YCaS2(11-20) (space group P6_3/mmc, No. 194), 9.7 Å slab; SevenNet-0 (machine-learned potential); surface energy: 0.72 J/m²
BiIn2IrO8 (space group Cmmm, No. 65), neutral oxygen interstitial (O_i), 24-atom simulation cell; vdW-DF (remark: not the ground state; doubtful: the moment doesn't fit the electron count, so bands are partly filled on this k-mesh); calculated widest gap near the Fermi level: 0.561 eV; calculated gap between filled and empty levels: 0.000 eV
orthorhombic magnesium silicon nitride, selenium dopant on a nitrogen site (SeN) (site 2 of 2), doped with 3.12% selenium; PBEsol; net spin moment of the cell: 1 μB; largest spin moment on one atom: 0.083 μB
NaICl2(10-10) (space group P6_3/mmc, No. 194), 11.4 Å slab; LAK; ionization potential: 6.29 eV
Ti2Rh (space group I4/mmm), (001) surface, 4.8 Å film; HSE06 (remark: doubtful: it includes the strain energy of another functional's geometry); surface energy: 2.99 J/m²
SnIn2MgAs4 (space group I-42m, No. 121), gallium dopant on a magnesium site (GaMg), 1/4 substitution; HSE06; calculated widest gap near the Fermi level: 0.493 eV; calculated gap between filled and empty levels: 0.000 eV
SnTaHfS6 (space group P3m1, No. 156), iodine dopant on a sulfur site (IS) (site 3 of 6), 1/24 substitution; rVV10; substitution energy: 0.61 eV
laitakarite (Bi4Se3) (space group R-3m, No. 166), oxygen dopant on a selenium site (OSe) (3-fold site), 1/12 substitution; MACE-MPA-0 (machine-learned potential) (remark: doubtful: it includes the strain energy of another functional's geometry); substitution energy: -0.85 eV
Sn6Nb6Ca (space group P6/mmm, No. 191); r2SCAN+rVV10; density of states within about 0.4 eV of the Fermi level: 0.469 states/eV per atom
InZn3Eu2 (space group Cm, No. 8); PBEsol; spin polarisation near the Fermi level: 73.15 %; largest spin moment on one atom: 6.804 μB; energy of mixing from EuIn2 and EuZn2 in the Imma structure: 6.430 meV/atom
SiC (space group Amm2), (010) surface, 6.3 Å film; r²SCAN; mean distance to the nearest neighbour: 1.773 Å; distance between the film's outermost nuclei: 5.691 Å; shortest distance between two atoms: 1.544 Å
BiAuTe, (001) thin film, approximately 10 Å thick, indexed in the ordered unit cell, with As on the outermost Bi sites; HSE06; calculated band gap: 0.00 eV
IrTi, (010) thin film, film thickness ca. 8 Å, Miller indices {110} referred to the underlying tetragonal lattice; PBEsol; lattice constant a: 3.432 Å; lattice constant b: 4.169 Å; mean distance to the nearest neighbour: 2.620 Å; height between the outermost atoms: 6.503 Å
Rb2TeBrCl3I2 (space group Cm, No. 8); HSE06; calculated band gap: 2.66 eV
Cu3NiPt2 (space group C2/m, No. 12); EAM (force field); bulk modulus: 176 GPa
Sn3Te4 (space group R-3m, No. 166), bismuth dopant on a tin site (BiSn) (site 2 of 2), 1/12 substitution; r2SCAN+rVV10; substitution energy: 0.07 eV